First-principles data

Task: estimate the PET-OMAD-S+D3(BJ) (machine-learned potential) result for cubic TaKO₃ (+2% biaxial strain in the (001) plane, other dimensions held).
Answer: energy relative to the unstrained cell 15.30 meV/atom and mean in-plane stress, positive in tension 9.344 GPa

Q: What does PBEsol+D3 give for B1 KF (-1% biaxial strain in the (001) plane)?
A: The energy relative to the unstrained cell is 1.387 meV/atom and the mean in-plane stress, positive in tension is -0.880 GPa.

Task: estimate the DFT-PBEsol result for rock-salt SrS in Fm-3m (+3.6% uniaxial strain along [111]).
Answer: energy relative to the unstrained cell 7.264 meV/atom and uniaxial stress, positive in tension 2.554 GPa

Q: What does PET-OMAD-S (machine-learned potential) give for CdAs₂O₆ in P3̄1m, No. 162 (+0.75% uniaxial strain along [0001])?
A: The energy relative to the unstrained cell is 0.262 meV/atom and the uniaxial stress, positive in tension is 0.983 GPa.

Task: estimate the SevenNet-0 (machine-learned potential) result for Os in P6₃/mmc, No. 194 (-1.6% biaxial strain in the (0001) plane).
Answer: energy relative to the unstrained cell 5.493 meV/atom and mean in-plane stress, positive in tension -3.041 GPa

Q: What does revPBE+D3 give for AlSb (+3% uniaxial strain along [110], other dimensions held)?
A: The energy relative to the unstrained cell is 8.253 meV/atom and the uniaxial stress, positive in tension is 2.871 GPa.

Q: What does DFT-PBEsol give for NaCl (+1.5% biaxial strain in the (001) plane, other dimensions held)?
A: The energy relative to the unstrained cell is 1.146 meV/atom and the mean in-plane stress, positive in tension is 0.929 GPa.

Task: estimate the PET-OMat-S (machine-learned potential) result for O3-RhNaO₂ (-4.5% biaxial strain in the (0001) plane).
Answer: energy relative to the unstrained cell 43.32 meV/atom and mean in-plane stress, positive in tension -14.15 GPa

Task: estimate the r²SCAN+D3(BJ) result for B2NP in Cm (+0.75% uniaxial strain along [010]).
Answer: energy relative to the unstrained cell 0.838 meV/atom

Task: estimate the DFT-PBEsol result for HgF₂ in Fm3̄m, No. 225 (-2.4% uniaxial strain along [111]).
Answer: energy relative to the unstrained cell 0.795 meV/atom and uniaxial stress, positive in tension -0.662 GPa

Q: What does Tersoff (force field) give for B3 ZnO (-2% biaxial strain in the (001) plane)?
A: The energy relative to the unstrained cell is 5.995 meV/atom and the mean in-plane stress, positive in tension is -4.248 GPa.

Q: What does DFT (LDA) give for zinc-blende AlP (+0.8% biaxial strain in the (110) plane)?
A: The energy relative to the unstrained cell is 1.457 meV/atom and the mean in-plane stress, positive in tension is 1.451 GPa.